According to r²SCAN, the neutral point defect Zr(Zn) in tetragonal ZrCo₂Zn in P4/mmm, No. 123 (32-atom simulation cell) has an average outward displacement of the defect's nearest neighbors of 0.067 Å and a largest atomic shift in the host crystal of 0.136 Å.
According to HISS, rhombohedral magnesium orthovanadate in R3̄m, No. 166 has a K_0 of 130 GPa.
According to r2SCAN+D3(BJ), the point defect Sb(Se) (site 2 of 3) in triclinic Re₂SSe₃ in P1̄, No. 2 (1 out of 18) has a length of lattice vector a of 6.587 Å, a unit cell dimension b of 6.567 Å, a lattice constant c of 6.765 Å, an average nearest-neighbor distance at the 3-coordinate dopant site of 2.742 Å and a relative change in volume per atom of 0.361 %.
At the PET-MAD-S 1.6 (machine-learned potential) level, monoclinic Y₂Pd₂Cu₃ in C2/m, No. 12 shows an atomic volume of 17.5 Å^3/atom.